formula, symmetry, theory, shear modulus [GPa], Young's modulus [GPa]
C6H12O8·H2O, "P-1, no. 2", r2SCAN+rVV10, 12, 30
CaHf2N3, P-3m1, DFT (r2SCAN), 157, 377
Ca5Pd6Ge6, Im-3m, DFT (r2SCAN), 45, 114
AgGaGeSe4, "I-4, no. 82", r2SCAN+rVV10, 20, 50
AlC3NS2Cl5, "P-1, no. 2", r2SCAN+rVV10, 5, 13
Na3NbO4 (sodium niobium oxide), "C2/m, no. 12", r2SCAN+rVV10, 53, 129
Ga2TeS5, "P1, no. 1", r2SCAN+rVV10, 11, 29
Ta11Ru4 intermetallic, "P4_2/mnm, no. 136", DFT (PBEsol), 95, 252